We ran DFT-r2SCAN on Rh₂NbSn in I4/mmm, tetragonal and found that its volume per atom is 16.1 Å³ per atom.

When Lu2RuZn in P4/mmm is calculated with DFT-r2SCAN, the volume per atom is 19.6 Å³ per atom.

We ran r2SCAN+rVV10 on InGa₂Se₃ in C2/m, monoclinic and found that its volume per atom is 26.4 Å³ per atom.

When TiWO₂(PO₄)₂ in P4/n, tetragonal is calculated with DD-r2SCANH with spin-orbit coupling, the calculated energy gap is 5.17 eV.

We ran r2SCAN with the coupling to phonons on SrAu2Si2 in I4/mmm and found that its electronic heat capacity coefficient γ_el (r2SCAN functional) is 5.24 mJ/(mol K²).

We ran DFT-r2SCAN on Ca₃PbSn₂ in P4/mmm, tetragonal and found that its net spin moment is 0.00 μB/atom.

When Cr₃Ti₂CN₄ in R-3m, rhombohedral is calculated with PET-OMat, quasi-harmonic to first order (on a structure that the potential relaxed and DFT didn't), the orientationally averaged coefficient of linear thermal expansion α at room temperature from a machine-learned interatomic potential is 3.6 ×10⁻⁶ K⁻¹, the linear thermal expansivity α averaged over 300–1000 K with a machine-learned force field is 5.0 ×10⁻⁶ K⁻¹, the MLIP-predicted mode-averaged Gruneisen parameter at room temperature is 0.63, the axial thermal expansivity along a at room temperature using a machine-learned force field is 7.1 ×10⁻⁶ K⁻¹, the coefficient of thermal expansion in the b direction at room temperature calculated with a machine learning interatomic potential is 7.1 ×10⁻⁶ K⁻¹ and the MLIP-predicted c-axis CTE at room temperature is -3.3 ×10⁻⁶ K⁻¹.

We ran DFT-HSE06 on cesium dichloroiodate in R-3m, rhombohedral and found that its calculated energy gap is 3.27 eV.